First-principles data

According to DFT-PBEsol, In2CaGe (space group Fm-3m) has a volume of 24.6 Å³/atom. According to evGW0@r2SCAN, Cs2BaPb2Te4 (space group C2/m) has a calculated band gap of 1.61 eV.